Computed values

YRh3In2 (space group P-3m1)
functional: r2SCAN
formation enthalpy: -0.71 eV/atom

tetragonal ThNi$_2$Zn$_9$ (space group I4$_1$/amd, No. 141), (210) facet
functional: the study of adsorption in HSE06+D4 (starting from r2SCAN's structures)
HSE06-D4 adsorption energy of OH: -1.80 eV
adsorption energy of chlorine from HSE06 with the D4 dispersion correction: -2.52 eV
chlorine adsorption energy minus OH adsorption energy from HSE06 with the D4 dispersion correction: -0.71 eV

orthorhombic PbMgCdO$_4$ (space group Imma, No. 74)
functional: HSE06
computed band-gap energy: 2.03 eV

orthorhombic Ba(NO$_3$)Cl (space group Pnma, No. 62)
functional: r2SCAN+rVV10
magnetization M: 0.00 μB per atom

rhombohedral Li$_2$BaZn (space group R3m, No. 160)
functional: rev-vdW-DF2
formation enthalpy: -0.09 eV/atom

Hf5NiSn3 (space group P63/mcm), (11-22) surface, no spin
functional: LDA
surface energy γ: 1.80 J m⁻²

In3AsS2 (space group Pmma)
functional: r2SCAN
D$_{calc}$: 4.61 g/cm^3
energy above the convex hull of competing phases: 51 meV atom⁻¹
E$_{coh}$: 3.20 eV/atom

orthorhombic Ag$_3$PS$_4$ (space group Pmn2$_1$, No. 31)
functional: r2SCAN
hydrogenic acceptor level depth E$_A$ − E$_V$: 188.2 meV
acceptor Bohr radius: 4.2 angstrom
hydrogenic donor binding energy: 42.1 meV
hydrogenic donor radius: 18.6 angstrom
static dielectric constant for point-charge screening: 9.2

orthorhombic CdAsP (space group Pna2$_1$, No. 33)
functional: HSEsol
computed E$_g$^dir: 1.93 eV
computed electronic band gap E$_g$ with SOC included: 1.77 eV
D$_{calc}$: 4.92 g/cm^3
energy above the convex hull of competing phases: 26 meV atom⁻¹

cubic Lu$_2$MgS$_4$ (space group Fd-3m, No. 227)
functional: r2SCAN+rVV10, quasi-harmonic to first order
average linear CTE at 300 K (r2SCAN): 6.6 ppm/K
mean α$_L$ (r²SCAN, 300–1000 K): 7.2 ppm/K
average Grüneisen parameter at 300 K (r2SCAN): 0.87
r2SCAN thermal pressure coefficient at 300 K: 1.41 MPa/K

FeNbO4 (space group C2/m)
functional: r2SCAN
formation enthalpy: -2.39 eV/atom

orthorhombic CaAg$_4$Al (space group Cmmm, No. 65)
functional: r2SCAN
D$_{calc}$: 6.88 g/cm^3
energy above the convex hull of competing phases: -2 meV atom⁻¹
E$_{coh}$: 3.08 eV/atom
D(E$_F$): 0.42 per eV per atom